DFT results

a-InGaZnO$_4$ at a low density of 5.24 g/cm³, Zn atom (bonded to 4 O at 1.92 to 2.12 Å), quenched, defect-free, sample ID 8
functional: HSE06 on r2SCAN geometries
remark: such values missed their lab check; a learned potential made the glass
⁶⁷Zn NQCC (C_Q): 37.0 MHz